Simulation summary

| Formula | Symmetry | measured | Method | Spin moment at the Mn site [μ_B] |
|---|---|---|---|---|
| cubic perovskite KMnF3 | Pm-3m | ordered moment 5 μB (perovskite, for Mn) | vdW-DF-cx | 4.11 |
| CaMn2O4 | Pbcm | ordered moment 3.6 μB (orthorhombic, for Mn, 4.2 K) | MS2 | 3.10 |